First-principles data

a stack of MoS2, MoS2 and WS2 (bottom to top) in AbA CaC AcA stacking, sites lettered from the bottom, anions in capitals, strained to a common lattice; r2SCAN+rVV10 (remark: not checked against measurements); interlayer electron transfer from layer 1 up to layer 2: -1.79 ×10¹² cm⁻²; interlayer electron transfer from layer 2 up to layer 3: -0.84 ×10¹² cm⁻²